{"formula": "difluorochloronium hexafluoroarsenate", "sg": "C2/c", "xc": "r²SCAN+rVV10", "incompressibility [GPa]": 14}
{"formula": "BiInCs2", "sg": "I41cd", "xc": "r²SCAN+rVV10", "incompressibility [GPa]": 12}